optB88-vdW//r2SCAN+rVV10 predicts that the reaction RuCpEt(CO)2 → Ru(C5H5)(CO)2* + Et* (RuCpEt(CO)2 = dicarbonyl(cyclopentadienyl)(ethyl)ruthenium) on clean (110) facet of Mo (in-plane cell area 1.12 nm²) (remark: not checked against measurements) has a reaction energy (from the separated reactants to the adsorbed products, with the surface annealed) of -4.77 eV. rev-vdW-DF2 predicts that the reaction Ru(chd)* → Ru* + chd* on Ru(0001) (chd: 1,3-cyclohexadiene) (remark: this method puts whole depositions too far uphill) has a reaction energy (each species adsorbed separately) of -0.15 eV. r2SCAN+rVV10 gives the reaction Ru(C6H6)(chd) → C12H13Ru* + H* (by C-H scission; Ru(C6H6)(chd) = (benzene)(1,3-cyclohexadiene)ruthenium) on clean (0001) facet of Co (in-plane cell area 0.84 nm²) (remark: not checked against measurements) a reaction energy (from the separated reactants to the adsorbed products) of -1.62 eV. HSE06-D3(BJ)//r2SCAN+rVV10 with a CCSD(T) cluster correction gives the etch step (*Ge)2SiCl2 + Cl(g) → (*Ge)SiCl3 + *Ge• (Cl• breaking the Si-Ge back bond, from the Si side; once the site has reacted with 1 Cl2; Ge in place of two of the site's Si neighbours) on Si(100)(2×1)-Cl, one Cl atop each dimer atom (1.18 nm² slab cell) (remark: not checked against measurements; includes the strain of a crowded layer; the path was followed in a higher electronic state; without the halogen atom's spin-orbit coupling) a reaction energy (from the separated reactants to the product) of -2.56 eV. rev-vdW-DF2 predicts that the reaction RhO(EtCp)* → Rh(EtCp)* + O* on Rh(211) (remark: this method puts whole depositions too far uphill; a bond is so stretched that an adsorbate may be little more than its pieces) has a reaction energy (each species adsorbed separately) of -0.01 eV. rev-vdW-DF2//r2SCAN+rVV10 predicts that the ligand transfer F* + Hacac → acac* + HF, which hands acac to a top La atom (originally bonded to 9 F) on LaF3(0001) facet (1.33 nm² slab cell) (remark: not checked against measurements; other bonds change too; the product has a lower form) has a reaction energy (from the separated reactants to the separated products) of 0.50 eV and a desorption energy of the gaseous product of 0.86 eV. RPBE//r2SCAN+rVV10 predicts that the reaction Te (adatom) + Si (top layer) → Te (top layer) + Si (adatom) (an adatom's exchange into the top layer) on clean Si(001)-(2×1) under −1.5% biaxial strain (in-plane supercell area 2.29 nm²) (remark: not checked against measurements) has a reaction energy of 0.74 eV. rev-vdW-DF2//r2SCAN+rVV10 predicts that the etch step *WO + *F → WOF(g) (the W is an adatom, and takes F from the terrace) on W(110) with 0.9 F per nm² on its terrace (1.13 nm² cell) (remark: not checked against measurements) has a reaction energy (to the adsorbed products, before desorption) of -1.03 eV.